CsPO3 [Pnma]; DFT-PBE; theoretical density 3.37 g/cm^3; ΔE vs. competing phases -143 meV/atom; energy of cohesion 4.96 eV per atom
triclinic CH9P2O2N [P1, no. 1]; r2SCAN+rVV10; mean atomic volume 10.4 Å³ per atom
CuAlCl4 [I-4], wavelength: 1550; at 1550 nm, r2SCAN carried to HSE06's gap by Miller's rule; maximum phase-matched effective nonlinear coefficient at 1550 nm 1.28 pm/V; nonlinear optical figure of merit d²/n³ for phase matching at 1550 nm 0.357 pm²/V²; powder d_eff (λ = 1550 nm) 1.20 pm/V; largest nonlinear optical coefficient d at 1550 nm with all waves polarised in the same direction 1.64 pm/V
orthorhombic Mg2CoO3 [Immm, no. 71], gap: HSE06, wavelength: 400, thickness: 500; r2SCAN+U with independent particles and HSE06's gap, where absorption reaches 1 per μm (remark: by direct transitions alone, 0.24 eV above the indirect gap); photon energy at which the absorption coefficient reaches 1 μm⁻¹ 4.53 eV
rhombohedral K3LiNiCl6 [R-3m, no. 166]; r2SCAN+U+rVV10; mean atomic volume 25.8 Å³ per atom
tetragonal ordered Ba0.5Sr0.5O [P4/nmm, no. 129]; DFT (r2SCAN); formation energy per atom -2.84 eV per atom
RbMnFeS3 [C2/m]; r2SCAN+rVV10; largest local moment 3.59 μ_B; saturation magnetization 0.00 T; E(lowest non-FM order) − E(FM) -513.3 meV per magnetic atom
rhombohedral ScHfFe4 [R-3m, no. 166]; DFT (r2SCAN); formation energy per atom -0.23 eV per atom
cubic ZrNbRu2 [Fm-3m, no. 225]; DFT (r2SCAN); largest local moment 0.18 μ_B; saturation magnetization 0.05 T; Fermi-level spin polarization magnitude 41 %; E(lowest non-FM order) − E(FM) 1 meV per magnetic atom
Au6SeS3 [Cm]; r2SCAN+D4; mean atomic volume 23.1 Å³ per atom
trigonal Mg2Mo3O11 [P3, no. 143]; DFT (r2SCAN); mean atomic volume 21.3 Å³ per atom
trigonal MnF2 (manganese(II) fluoride) [P-31m, no. 162], transition: Curie; r2SCAN+U fit to orders, mean field; mean-field T_C from exchange constants fitted to the energies of magnetic configurations 84 K